Computed values

1. ordered Cd0.5Zn0.5O (11-20) surface in R3m, 10.1 Å thick layer: DFT-PBEsol ionization potential 5.72 eV